Simulation summary

ordered Ga₀.₅Al₀.₅N (P3m1, no. 156) was studied in DFT (PBE), where its mean atomic volume equals 11 Å³ per atom.
TaRuN₂ (P-6, no. 174) (pressurized to 3 GPa) was studied in DFT (PBE), where its mean atomic volume equals 11 Å³ per atom.
Ti₄C₃ (R3m, no. 160) was studied in MACE-MPA-0 (machine-learned potential), where its mean atomic volume equals 12 Å³ per atom.
Within DFT (PBE), ordered SnSe₀.₇₅S₀.₂₅ (Pm-3m, no. 221) is found to have a mean atomic volume of 27 Å³ per atom.